formula & symmetry & theory & result \\
\hline
Bi2CrSbS6 & R-3m & r2SCAN+rVV10 & volume 22.3 Å³/atom \\
Sr$_{3}$Au$_{2}$O$_{4}$ & C2/m, No. 12 & r2SCAN & formation energy -2.04 eV/atom \\
Co$_{3}$Ni$_{3}$P$_{2}$S & P-62m, No. 189 & r2SCAN & formation energy -0.27 eV/atom \\
Fe$_{9}$F$_{31}$ & R3, No. 146 & derived from the RPA on the spins' coupling (on r2SCAN+U's orbitals) & absolute difference in energy between parallel spins and the best other order by the RPA 100 meV per magnetic atom \\